H_i defect in amorphous In-Sc oxide, cation ratio In:Sc = 5:1 by DFT-r2SCAN (remark: a learned potential made the glass; not checked against measurements; some of its traps are shallow in r2SCAN, and may ionise in a larger cell) → inter-site SD of the energy change on going from the hydride to a hydroxyl beside two trapped electrons at net charge -1 0.45 eV
H_i defect in amorphous In-W oxide, cation ratio In:W = 5:1 by HSE06 (relaxed in HSE06) (remark: a learned potential made the glass; not checked against measurements) → inter-site SD of the energy change on going from the hydride to a hydroxyl beside two trapped electrons at net charge -1 0.44 eV
interstitial hydrogen in amorphous indium magnesium zinc oxide (In:Mg:Zn = 3:1:2) by DFT-HSE06 (remark: a learned potential made the glass; not checked against measurements; some of its traps are shallow in r2SCAN, and may ionise in a larger cell) → inter-site SD of the energy change on going from the hydride to a hydroxyl beside two trapped electrons at net charge -1 0.42 eV